## CN4Si2 (Aea2, no. 41), substitutional gadolinium impurity at the silicon site
r2SCAN results
remark: this charge state isn't settled
d_NN(Gd–N) at q = +3: 2.19 Å
displacement of Gd from the lattice site in charge state +3: 2.24 Å
d_NN(Gd–N) at q = 0: 2.18 Å
displacement of Gd from the lattice site in charge state 0: 0.70 Å
d_NN(Gd–N) at q = -1: 2.22 Å
displacement of Gd from the lattice site in charge state -1: 0.77 Å

## h-BN (P63/mmc, no. 194), substitutional gadolinium impurity at the boron site
DD-RSH-CAM results
d_NN(Gd–N) at q = +2: 2.22 Å
displacement of Gd from the lattice site in charge state +2: 1.40 Å
d_NN(Gd–N) at q = +1: 2.13 Å
displacement of Gd from the lattice site in charge state +1: 1.28 Å
d_NN(Gd–N) at q = 0: 2.11 Å
displacement of Gd from the lattice site in charge state 0: 1.06 Å

## wurtzite GaN (P63mc, no. 186), substitutional gadolinium impurity at the gallium site
HSE06 results
d_NN(Gd–N) at q = 0: 2.16 Å
displacement of Gd from the lattice site in charge state 0: 0.03 Å